Simulation summary

formula, space group, case, functional, remark, surface energy [J/m²]
orthorhombic strontium scandate (SrSc2O4), "Cmcm, #63", (131) face, r2SCAN, -, 1.11
D03 Fe3Ga, -, (311) face, r2SCAN, -, 1.92
tetragonal GeSb16Si7Zn8, "I-4, #82", (101) face, r2SCAN, may be polar, 0.67
monoclinic As2BaGa2, "P2/m, #10", (210) face, r2SCAN, -, 0.40